In2AlGaS3Se, two-dimensional crystal; r2SCAN; mixing enthalpy ΔH_mix with respect to In2Ga2S3Se and In2Al2S3Se in the same 2D structure 0.807 meV atom⁻¹